Simulation summary

PBEsol on rescaled r2SCAN geometries gives Br in an interstitial position in copper (Fm-3m) (under 1 bar of Br2, if no compound forms) (remark: not checked against measurements; the small cell strains the interstitial, raising its energy) a log10 of the equilibrium concentration of dissolved Br in atoms per host atom at 100 °C of -76.8, a log10 of the equilibrium concentration of dissolved Br in atoms per host atom at 400 °C of -44.0 and a log10 of the equilibrium concentration of dissolved Br in atoms per host atom at 800 °C of -28.7.